CCSD(T)//ωB97X-D3(BJ) predicts that gaseous CoF(CO)3 (name: tricarbonylfluorocobalt) (remark: not checked against measurements; a ground state's spin is unsure; spin-contaminated) has an AEA of 1.81 eV. HSE06 at r2SCAN's lattice predicts that the Sn_Ga-Be_Ga complex in zincblende gallium arsenide (charge 0, Cs symmetry, local vibrational mode: the highest of 3) has a harmonic vibrational frequency (64-site supercell, single k-point) of 494 cm-1. DD-PBE0 on HSE06 geometries predicts that Ta on Ga's site in beta-Ga2O3 (C2/m) (charge +1, spin 1/2, on the Ga site with 6 O at a mean 2.00 Å, about Cs symmetry, nucleus: Ta with 6 O at 1.97 to 2.14 Å, part of the defect and with the most spin) (remark: sensitive to the k-mesh) has a site spin magnetisation (Voronoi-cell integration) of 0.726 electrons. DD-r2SCAN predicts that W on C's site in C (Fd-3m) (net spin 0 μB at charge +2 and 1 μB at charge +1) (remark: such values missed their lab check) has a 0 K emission peak width (FWHM) for capture of a CBM electron by the +2 charge state of 0.17 eV.